{"formula": "otherwise H-covered Si(110)", "case": "reaction SiH3CH3(g) → SiH3* + CH3* (dissociative adsorption) at two top atoms that surface each other across a trough (bare Si and bare Si), 1.25 nm² cell", "xc": "r²SCAN+rVV10", "Si-Si distance at the transition state (a bond that the reaction forms) [Å]": 3.01, "C-Si distance at the transition state (a bond that the reaction forms) [Å]": 2.14, "Si-C distance at the transition state (a bond that the reaction breaks) [Å]": 2.07, "lower bound on the transition state's imaginary frequency [cm-1]": 311}
{"formula": "Si(001)-(2×1) with H on the surrounding sites and one subsurface Ge atom right under the reaction site", "case": "reaction SiH2Cl2(g) → SiH2Cl* + Cl* (dissociative adsorption) at the two atoms of one dimer (bare Si and bare Si), 2.36 nm² surface cell", "xc": "r²SCAN+rVV10", "Si-Si distance at the transition state (a bond that the reaction forms) [Å]": 3.03, "Cl-Si distance at the transition state (a bond that the reaction forms) [Å]": 2.39, "Si-Cl distance at the transition state (a bond that the reaction breaks) [Å]": 2.17, "lower bound on the transition state's imaginary frequency [cm-1]": 59}
{"formula": "Si(001)-(2×1) with spectator H adatoms and a single As atom in the closest equivalent top-layer site without a direct bond to the reaction site", "case": "reaction SiH2Cl2(g) → SiH2Cl* + Cl* (dissociative adsorption) at the two atoms of one dimer (bare Si and bare Si), no H on As, 2.36 nm² surface cell", "xc": "r²SCAN+rVV10", "Si-Si distance at the transition state (a bond that the reaction forms) [Å]": 2.99, "Cl-Si distance at the transition state (a bond that the reaction forms) [Å]": 2.37, "Si-Cl distance at the transition state (a bond that the reaction breaks) [Å]": 2.18, "lower bound on the transition state's imaginary frequency [cm-1]": 60}
{"formula": "clean Si(001)-(2×1) surface with a nearby Sn atom in the nearest equivalent top site without a bond to the reaction site", "case": "reaction SiH4(g) → SiH3* + H* (dissociative adsorption) at the two atoms of one dimer (bare Si and bare Si), 2.36 nm² surface cell", "xc": "r²SCAN+rVV10", "Si-Si distance at the transition state (a bond that the reaction forms) [Å]": 2.78, "H-Si distance at the transition state (a bond that the reaction forms) [Å]": 1.61, "Si-H distance at the transition state (a bond that the reaction breaks) [Å]": 1.71, "lower bound on the transition state's imaginary frequency [cm-1]": 174}
{"formula": "otherwise H-covered Si(001)-2×1", "case": "reaction Si2H6(g) → SiH3* + SiH3* (dissociative adsorption; SiH3 goes to the Si atom and SiH3 to the Ga atom) at the two atoms of one dimer (bare Si and bare Ga), 2.36 nm² cell", "xc": "r²SCAN+rVV10", "Si-Si distance at the transition state (a bond that the reaction forms) [Å]": 2.53, "Si-Ga distance at the transition state (a bond that the reaction forms) [Å]": 2.98, "Si-Si distance at the transition state (a bond that the reaction breaks) [Å]": 2.46, "lower bound on the transition state's imaginary frequency [cm-1]": 237}
{"formula": "clean Si(001)-(2×1) surface with a nearby P atom in the nearest equivalent top site without a bond to the reaction site", "case": "reaction SiH3CH3(g) → SiH2CH3* + H* (dissociative adsorption) at the two atoms of one dimer (bare Si and bare Si), 2.36 nm² surface cell", "xc": "r²SCAN+rVV10", "Si-Si distance at the transition state (a bond that the reaction forms) [Å]": 2.84, "H-Si distance at the transition state (a bond that the reaction forms) [Å]": 1.59, "Si-H distance at the transition state (a bond that the reaction breaks) [Å]": 1.74, "lower bound on the transition state's imaginary frequency [cm-1]": 149}